Calculated properties

Cd31ReO16Te16 (C2) by DFT (r2SCAN) -> maximum local magnetic moment 0.82 Bohr magnetons, μ_0M 0.00 T, absolute value of the spin polarization at E_F 0.00 %, energy change from FM to the most stable non-FM ordering -5 meV per magnetic atom
tetragonal YNbGe (P4/nmm, No. 129) by r2SCAN+rVV10 -> maximum local magnetic moment 0.22 Bohr magnetons, μ_0M 0.13 T, absolute value of the spin polarization at E_F 38 %, energy change from FM to the most stable non-FM ordering 8 meV per magnetic atom
Ca7Ni12ReO32 (Cm) by r2SCAN+U (remark: the magnetic order is undecided) -> maximum local magnetic moment 0.97 Bohr magnetons, μ_0M 0.10 T, energy change from FM to the most stable non-FM ordering 0.0 meV per magnetic atom
CeRu2CP (Cmcm) by r2SCAN+rVV10 (remark: the magnetic order is undecided) -> maximum local magnetic moment 0.64 Bohr magnetons, μ_0M 0.00 T, absolute value of the spin polarization at E_F 0.00 %, energy change from FM to the most stable non-FM ordering -2 meV per magnetic atom